| Formula | Symmetry | System | expt. | Functional | Remark | Formation energy [eV atom⁻¹] |
|---|---|---|---|---|---|---|
| tetragonal Zr3Si | P42/n, tetragonal | - | formation enthalpy -52 kcal/mol (single crystal, 298.15 K) | DFT (r2SCAN) | - | -0.61 |
| monoclinic ordered Hf0.5Zr0.5S1.5Te0.5 | Cm, monoclinic | ultrathin sheet, 1 layer | - | PET-MAD-S 1.6 (machine-learned potential) | doubtful: it includes the strain energy of another functional's geometry | -1.61 |